DFT results

1. HfCuP (P-6m2, no. 187): MS-B86bl DOS near E_F (about ±0.2 eV) 0.096 states/eV per atom
2. Sc3Ag2 (P-3m1, no. 164): r2SCAN ρ 5.178 g/cc, mean distance to the closest neighbouring atom 2.878 angstrom, lattice parameter a 4.725 angstrom, unit cell dimension c 5.815 angstrom, average Ag-site bond length (11 nearest neighbors) 3.001 angstrom
3. WN (P63mc, no. 186): PBEsol DOS near E_F (about ±0.2 eV) 0.685 states/eV per atom, average band velocity magnitude at E_F 3.985 10⁵ m/s, isotropically averaged Drude plasma energy 5.467 eV, basal-plane Drude plasma energy ħω_p 4.806 eV, Drude plasma energy ħω_p along the c axis 6.593 eV, direction-averaged ρλ 7.834 10⁻¹⁶ Ω m²
4. Al6PAs4Sb (Pmm2): PET-OMAD-S (machine-learned potential) Hill-averaged shear modulus G_H 34.83 GPa, Hill Young's modulus E_H 88.90 GPa, Poisson's ratio (Voigt–Reuss–Hill average) 0.276, Vickers hardness H_V from an empirical formula 5.259 GPa, polycrystalline P-wave velocity 5.569 km/s, aggregate shear-wave velocity V_S 3.096 km/s
5. β-MoB (Cmcm, no. 63), under biaxial strain of +3.6% in the (100) plane, other dimensions fixed: MACE-MPA-0 (machine-learned potential) strain-induced change in total energy 63.01 meV/atom, average of the two in-plane principal stresses (tension taken as positive) 24.57 GPa
6. Zn2InNO2 (Cmc21): LDA computed bandgap energy 0.31 eV
7. CaPbC4N4S4 (C2, no. 5): HSE06 lowest ω_opt(Γ) (< 0 if imaginary) 40.92 cm^-1
8. MgSnN2 (I-42d): PBEsol (remark: doubtful) ⟨ε_∞⟩ 6.386, direction-averaged n(0) 2.527
9. Hf3C2N (I4/mmm, no. 139): HISS mean atomic volume 12.1 Å³ per atom
10. CdTiWO6 (P312, no. 149): mTASK harmonic average of the effective mass of holes over crystal directions 1.001 m_e
11. Rb2SrOsO6 (Fm-3m, no. 225): r²SCAN+D3(BJ) electron effective mass m* 0.87 m_e
12. MgNi2Al (P4/mmm, no. 123), in the unit cell of MgPt2Al: HISS computed bandgap energy 0.00 eV
13. Ni3Sn (I4/mmm, no. 139): HSE06 DOS near E_F (about ±0.4 eV) 0.430 states/eV per atom
14. AuSn2 (R-3m, no. 166): HISS (remark: doubtful) DOS near E_F (about ±0.2 eV) 0.459 states/eV per atom, average band velocity magnitude at E_F 10.90 10⁵ m/s
15. Sn3Si2C3 (Fmm2, no. 42): r²SCAN+rVV10 (remark: doubtful: it includes the strain energy of another functional's geometry) ΔE_f 0.61 eV per atom
16. TaWSe2Te2 (P3m1, no. 156): SCAN computed bandgap energy 0.00 eV
17. W2Mo3C5 (P-6m2, no. 187): MACE-MPA-0 (machine-learned potential) Hill-averaged shear modulus G_H 187.9 GPa, Hill Young's modulus E_H 489.9 GPa, stiffness matrix element C11 657.6 GPa, stiffness matrix element C12 254.2 GPa, stiffness matrix element C13 273.1 GPa, stiffness matrix element C33 846.2 GPa
18. Li2LuYSe4 (P2/m, no. 10), in the unit cell of Li2LaYSe4: PBEsol (remark: without LO-TO splitting) top zone-centre optical mode 243 cm^-1
19. CaPbCdO2Cl2 (Cm): PBEsol Hill-averaged shear modulus G_H 16.74 GPa, Hill Young's modulus E_H 44.57 GPa, Poisson's ratio (Voigt–Reuss–Hill average) 0.332, polycrystalline P-wave velocity 3.507 km/s, aggregate shear-wave velocity V_S 1.760 km/s, θ_D from elastic constants 215.4 K
20. TiNbSi4 (F222, no. 22): BEEF-vdW ΔE_f -0.53 eV per atom
21. Pt3Au2Cu (P-3m1, no. 164): PBEsol (remark: without LO-TO splitting) top zone-centre optical mode 245 cm^-1
22. ZrTa2PdZn2 (I4mm, no. 107): r²SCAN+D3(BJ)-ATM computed bandgap energy 0.00 eV
23. Cs2HgGeSe4 (I-4): r2SCAN mean atomic volume 34.8 Å³ per atom
24. ScInN2 (P4/nmm, no. 129), +1.5% (001) biaxial strain: r2SCAN computed E_g (direct) 1.041 eV
25. Zn2SbTe (Amm2, no. 38): PBEsol (remark: without LO-TO splitting) top zone-centre optical mode 169 cm^-1
26. HgInF5 (Cmcm, no. 63): r2SCAN (remark: doubtful) harmonic average of the effective mass of holes over crystal directions 3.019 m_e
27. Co2ZrGe2 (I4/mmm, no. 139), +0.8% (110) biaxial strain: PET-OMat-S (machine-learned potential) (remark: without LO-TO splitting) top zone-centre optical mode 321 cm^-1
28. NiPtPd8Bi2 (C2/m, no. 12): LDA (VWN) (remark: doubtful: it includes the strain energy of another functional's geometry) mixing enthalpy with respect to C2/m PtPd4Bi and C2/m NiPd4Bi -1.100 meV/atom
29. ZrGa2In (P4/mmm, no. 123): PET-MAD-S 1.6 (machine-learned potential) stiffness matrix element C44 40.47 GPa, Poisson's ratio (Voigt–Reuss–Hill average) 0.335, polycrystalline P-wave velocity 4.006 km/s, aggregate shear-wave velocity V_S 1.996 km/s, θ_D from elastic constants 250.4 K
30. Li4TeS3 (P1): PBEsol compression modulus 31 GPa
31. Ge5Si2C (Cmm2, no. 35), under 4 GPa: PBEsol mean atomic volume 18.0 Å³ per atom
32. Pd3Al (Pm-3m): mBEEF DOS near E_F (about ±0.2 eV) 0.766 states/eV per atom, average band velocity magnitude at E_F 3.691 10⁵ m/s